Calculated properties

| formula | symmetry | case | method | remark | surface energy [J/m²] | experimental value |
|---|---|---|---|---|---|---|
| Zn2PI(11-20) surface | P3m1 | 8.1 Å film | PET-OMAD-S (machine-learned potential) | - | 0.31 | - |
| low cristobalite (silica) | - | (100)-oriented surface, 5.1 Å film | Vashishta (force field) | - | 0.44 | SiO2 (amorphous): mean surface energy = 0.27 J/m² (surface enthalpy) |
| rutile molybdenum dioxide(001) surface | - | 5.4 Å film | GGA-PBEsol | - | 1.48 | - |
| rutile TiO2 | P42/mnm | (100) surface, 4.6 Å film | GGA-PBE | doubtful: it includes the strain energy of another functional's geometry | 0.56 | TiO2 (rutile, P42/mnm): mean surface energy = 2.2 J/m² (surface enthalpy) |
| CaBrCl | P2/m | (110) surface, 14.2 Å film | GGA-PBEsol | - | 0.29 | - |
| orthorhombic strontium fluoride(010) surface | - | 7.5 Å film | DFT-LDA | doubtful: it includes the strain energy of another functional's geometry | 0.73 | SrF2 (fluorite, Fm-3m): surface energy = 0.42 J/m² (controlled cleavage) |
| InYN2(001) surface | I4_1/amd | 11.6 Å film | LAK | doubtful: it includes the strain energy of another functional's geometry | 0.95 | - |
| SiC (silicon carbide) | P6_3/mmc | (10-10)-oriented surface, 12.4 Å film | r²SCAN+D3(BJ) | doubtful: it includes the strain energy of another functional's geometry | 3.74 | SiC (hexagonal, P63mc): mean surface energy = 3 J/m² |
| SrPdCdGa2 | P4/nmm | (100) surface, 4.4 Å film | PET-OMat-S (machine-learned potential) | - | 0.63 | - |
| PtNi(11-20) surface | R-3m | 8.0 Å film | GGA-PBEsol | - | 2.43 | - |
| Pt2LaSi2(100) surface | P4/nmm | 8.6 Å film | GGA-PBE | - | 1.14 | - |
| ordered Zr0.5Ti0.5O2(001) surface | P2/c | 10.2 Å film | PET-OMat-S (machine-learned potential) | - | 0.97 | - |
| Li2TiO3 (lithium metatitanate) | C2/c | (010)-oriented surface, 8.6 Å film | revPBE | doubtful: it includes the strain energy of another functional's geometry | 1.78 | - |
| Al3Ga2P4As(11-20) surface | R3m | 3.9 Å film | GGA-PBEsol | - | 0.73 | - |
| SnSi2(110) surface | I4_1/amd | 8.7 Å film | r²SCAN | doubtful: it includes the strain energy of another functional's geometry | 1.00 | - |
| Al2Ga3P2As3(11-20) surface | R3m | 4.0 Å film | GGA-PBE | - | 0.52 | - |
| WMnSi2(010) surface | Amm2 | 7.5 Å film | PET-OMat-S (machine-learned potential) | - | 2.21 | - |
| orthorhombic antiperovskite Ca3NAs(001) surface | - | 10.0 Å film | SevenNet-0 (machine-learned potential) | - | 0.60 | - |
| Cs (cesium) | P6_3/mmc | (0001)-oriented surface, 17.6 Å film | GGA-PBE | - | 0.06 | - |
| FeB-type titanium monosilicide(010) surface | - | 7.3 Å film | PET-MAD-S 1.6 (machine-learned potential) | - | 2.05 | - |
| TiGeO4(010) surface | Cmmm | 6.5 Å film | GGA-PBE | - | 0.56 | - |
| B2NP(11-20) surface | R3m | 5.8 Å film | DFT-LDA | - | 0.38 | - |
| SiGeN2O(100) surface | P2_1 | 9.5 Å film | DFT-LDA | - | 1.92 | - |
| Ga2ZrScGe2(010) surface | Amm2 | 3.9 Å film | DFT-LDA | doubtful: it includes the strain energy of another functional's geometry | 1.52 | - |